First-principles data

Pt$_3$Ga (101) (I4/mcm), 4.5 Å film / r2SCAN+SOC (remark: doubtful: the cells may differ in a second way, such as a distortion that only some of them made, so their differences needn't come from the stated change) / workfunction: 5.29 eV
MoCr (001) (Fd-3m), 12.0 Å film / DFT (PBEsol) (remark: doubtful) / maximum atom-resolved spin moment: 2.498 μB